Simulation summary

HfNb2 intermetallic (P-3m1, trigonal); DFT-PBE; DOS near EF (about ±0.2 eV) 1.493 states/eV per atom
TaWS3Se (P3m1, trigonal), neutral antisite S on the Se sublattice, relative to the pure elements, supercell of 24 atoms; SevenNet-l3i5 (machine-learned potential) (remark: doubtful: it includes the strain energy of another functional's geometry); formation energy E_f -0.44 eV
VNbS4 (vanadium niobium sulfide) (Cmmm, orthorhombic), (100) surface plane, 4.1 Å slab; DFT-PBEsol; WF 5.41 eV
In2Ga4P3Sb3 (Pmm2, orthorhombic), Mg-on-Ga substitution (next to 4 Sb), 1 of 8 replaced; WC; DOS near EF (about ±0.4 eV) 0.114 states/eV per atom
NiAs-type CrSb (P63/mmc), (10-10) surface, 3.5 Å film; DFT (LDA) (remark: doubtful: a reported test of magnetic order or of stability may not show what is said of it); spin polarization near the Fermi level 17.29 %
Ag2InAlSe4 (I-4); DFT-PBEsol; a-axis lattice constant 5.986 Å; length of lattice vector c 11.46 Å; calculated density 5.448 g/cm^3; mean distance to the closest neighbouring atom 2.483 Å; shortest interatomic distance 2.408 Å
MoCo2B4 (molybdenum cobalt boride) (Immm, orthorhombic), (001) surface plane, 18.5 Å slab; DFT-PBEsol; WF 5.14 eV
SiGe (P1), C substituting for Ge (site 4 of 4), 1 in 16; vdW-DF-C09; calculated widest DOS gap near the Fermi level EF 0.416 eV; calculated energy separation between the highest filled and lowest empty states 0.416 eV [expt.: Si0.5Ge0.5 (alloy, amorphous): optical gap 1.43 eV (film, hydrogenated a-Si,Ge:H, about 50 at.% Ge, magnetron sputtered, Tauc plot)]